Calculated properties

r2SCAN meta-GGA run on rock-salt titanium carbide, Ga_Ti center (remark: not checked against measurements) finished: one third of the trace of the isotropic elastic dipole tensor, Tr(P)/3 (positive if the defect expands the lattice) = 2.2 eV
DFT (PBEsol) run on β-silicon carbide, Na_i center, in the most stable geometry along its diffusion pathway (remark: not checked against measurements) finished: triply degenerate eigenvalue of the elastic dipole tensor (q = +1, E_F = E_v, > 0 for dilatation of the crystal) = 20.0 eV
DFT (PBEsol) run on aluminum (#225), Ag_Al center (remark: this method missed its lab check) finished: one third of the trace of the isotropic elastic dipole tensor, Tr(P)/3 (positive if the defect expands the lattice) = 0.1 eV
DD-r2SCAN run on silicon-I, Ru_i center, most stable configuration of each charge state finished: triply degenerate eigenvalue of the elastic dipole tensor (q = -1, E_F = E_v, > 0 for dilatation of the crystal) = -0.2 eV
r2SCAN meta-GGA run on zinc-blende Si0.5Ge0.5, S_Si center, ordered phase of the alloy, minimum-energy defect configuration at each q (remark: not checked against measurements) finished: triply degenerate eigenvalue of the elastic dipole tensor (q = +2, E_F = E_v, > 0 for dilatation of the crystal) = 2.6 eV
r2SCAN meta-GGA run on bcc molybdenum, Ti_Mo center (remark: the same calculation in PBEsol missed its lab check) finished: one third of the trace of the isotropic elastic dipole tensor, Tr(P)/3 (positive if the defect expands the lattice) = -0.4 eV
DFT (PBEsol) run on zinc-blende GaAs (F-43m), interstitial Mn, in the lowest form on its migration path (remark: the same calculation in r2SCAN missed its lab check) finished: triply degenerate eigenvalue of the elastic dipole tensor (q = +2, E_F = E_v, > 0 for dilatation of the crystal) = 6.9 eV
RPBE run on B2 ruthenium aluminide, Hf_Al center (remark: not checked against measurements) finished: one third of the trace of the isotropic elastic dipole tensor, Tr(P)/3 (positive if the defect expands the lattice) = 9.7 eV
r2SCAN meta-GGA run on CaF2-type nickel disilicide, Ge_Ni center (remark: not checked against measurements) finished: one third of the trace of the isotropic elastic dipole tensor, Tr(P)/3 (positive if the defect expands the lattice) = 15.9 eV
HSE06 hybrid DFT run on magnesium oxide (#225), Ge_Mg center, most stable configuration of each charge state (remark: not checked against measurements) finished: triply degenerate eigenvalue of the elastic dipole tensor (q = +2, E_F = E_v, > 0 for dilatation of the crystal) = 1.2 eV
DD-r2SCAN run on zinc-blende gallium phosphide, Ga_i center, most stable configuration of each charge state (remark: not checked against measurements) finished: triply degenerate eigenvalue of the elastic dipole tensor (q = +3, E_F = E_v, > 0 for dilatation of the crystal) = 13.5 eV
DFT (PBEsol) run on fcc iridium (#225), F_i center, in the most stable geometry along its diffusion pathway (remark: this method missed its lab check) finished: one third of the trace of the isotropic elastic dipole tensor, Tr(P)/3 (positive if the defect expands the lattice) = 33.4 eV
RPBE run on face-centered cubic rhodium, Ge_Rh center (remark: the same calculation in PBEsol missed its lab check) finished: one third of the trace of the isotropic elastic dipole tensor, Tr(P)/3 (positive if the defect expands the lattice) = 0.7 eV
DFT (PBEsol) run on germanium-I, Zn_i center, in the most stable geometry along its diffusion pathway (remark: the same calculation in r2SCAN missed its lab check) finished: triply degenerate eigenvalue of the elastic dipole tensor (q = +2, E_F = E_v, > 0 for dilatation of the crystal) = 7.4 eV
r2SCAN meta-GGA run on fcc gold, Ir_Au center (remark: the same calculation in PBEsol missed its lab check) finished: one third of the trace of the isotropic elastic dipole tensor, Tr(P)/3 (positive if the defect expands the lattice) = -3.4 eV
DD-r2SCAN run on zinc-blende InP (F-43m), P on In's site, in its lowest form at each charge finished: triply degenerate eigenvalue of the elastic dipole tensor (q = +2, E_F = E_v, > 0 for dilatation of the crystal) = -5.6 eV
DFT (PBEsol) run on bcc niobium, Vac_Nb center, in the most stable geometry along its diffusion pathway (remark: this method missed its lab check) finished: one third of the trace of the isotropic elastic dipole tensor, Tr(P)/3 (positive if the defect expands the lattice) = -8.7 eV
r2SCAN meta-GGA run on rock-salt TaC (Fm-3m), Zr on Ta's site (remark: not checked against measurements) finished: one third of the trace of the isotropic elastic dipole tensor, Tr(P)/3 (positive if the defect expands the lattice) = 6.8 eV
DFT (PBEsol) run on rock-salt zirconium nitride (#225), Ga_Zr center (remark: not checked against measurements) finished: one third of the trace of the isotropic elastic dipole tensor, Tr(P)/3 (positive if the defect expands the lattice) = -4.4 eV
r2SCAN meta-GGA run on fcc silver, Sn_Ag center (remark: the same calculation in PBEsol missed its lab check) finished: one third of the trace of the isotropic elastic dipole tensor, Tr(P)/3 (positive if the defect expands the lattice) = 3.7 eV
RPBE run on fcc platinum, Ag_Pt center (remark: the same calculation in PBEsol missed its lab check) finished: one third of the trace of the isotropic elastic dipole tensor, Tr(P)/3 (positive if the defect expands the lattice) = 2.3 eV
DFT (PBEsol) run on body-centered cubic tantalum, Sc_Ta center (remark: this method missed its lab check) finished: one third of the trace of the isotropic elastic dipole tensor, Tr(P)/3 (positive if the defect expands the lattice) = 4.0 eV
HSE06 hybrid DFT run on diamond (carbon), Nb_C center, most stable configuration of each charge state finished: triply degenerate eigenvalue of the elastic dipole tensor (q = -1, E_F = E_v, > 0 for dilatation of the crystal) = 45.0 eV
RPBE run on fcc copper, Be_Cu center (remark: the same calculation in PBEsol missed its lab check) finished: one third of the trace of the isotropic elastic dipole tensor, Tr(P)/3 (positive if the defect expands the lattice) = -2.8 eV
DFT (PBEsol) run on osbornite (titanium nitride), Zn_Ti center (remark: not checked against measurements) finished: one third of the trace of the isotropic elastic dipole tensor, Tr(P)/3 (positive if the defect expands the lattice) = 1.8 eV
DFT (PBEsol) run on face-centered cubic cobalt, Mg_Co center (remark: the same calculation in RPBE missed its lab check) finished: one third of the trace of the isotropic elastic dipole tensor, Tr(P)/3 (positive if the defect expands the lattice) = 7.1 eV
RPBE run on CsCl-type nickel monoaluminide, Re_Ni center (remark: not checked against measurements) finished: one third of the trace of the isotropic elastic dipole tensor, Tr(P)/3 (positive if the defect expands the lattice) = 5.6 eV
r2SCAN meta-GGA run on zinc-blende ZnS (F-43m), interstitial Cu, in the lowest form on its migration path (remark: not checked against measurements) finished: triply degenerate eigenvalue of the elastic dipole tensor (q = +1, E_F = E_v, > 0 for dilatation of the crystal) = 5.9 eV
RPBE run on nickel (#225), In_Ni center (remark: this method missed its lab check) finished: one third of the trace of the isotropic elastic dipole tensor, Tr(P)/3 (positive if the defect expands the lattice) = 10.4 eV
DFT (PBEsol) run on alpha-tungsten, Fe_W center (remark: this method missed its lab check) finished: one third of the trace of the isotropic elastic dipole tensor, Tr(P)/3 (positive if the defect expands the lattice) = -7.2 eV